DFT results

## hexagonal Nb2SiC [P6_3/mmc]
r2SCAN results
K0: 217 GPa